Calculated properties

| Compound | Space group | Case | Functional | Remark | Result |
|---|---|---|---|---|---|
| Hf2 Zn1 | I4/mmm | (100) slab, slab thickness = 8.0 Å | r2SCAN | - | surface energy 2.13 J m⁻² |
| S2 Se1 Si1 Y4 | P2/m | neutral Se-site vacancy (V_Se), calculated in a cell of 32 atoms | PBEsol | - | density of states within about 0.4 eV of the Fermi energy 0.350 states/eV per atom |
| Cu3Au-type Pt3Sn | - | (111) slab, slab thickness = 11.6 Å | WC | doubtful: it includes the strain energy of another functional's geometry | surface energy 1.47 J m⁻² |
| Hf2Ti2N3 | C2/m | (001) surface, 10.1 Å film | r²SCAN+rVV10+SOC | - | surface energy 2.44 J m⁻² |